Calculated properties

formula; space group; case; theory; result
Sr2Ni3; Immm; -; r2SCAN; "unit cell dimension a 4.202 Å; unit cell dimension b 5.209 Å; c 9.280 Å; volumetric mass density 5.744 g/cm³; mean nearest-neighbour distance 2.664 Å; shortest nearest-neighbor distance 2.367 Å"
Cu2Sb-type MnAlGe; P4/nmm, No. 129; As incorporated on the Al sublattice (As_Al), 1 out of 8; r2SCAN; "unit cell dimension a 3.925 Å; c 5.970 Å; mean distance between the dopant and its 9 nearest neighbours 2.713 Å; volumetric strain based on volume per atom 3.353 %"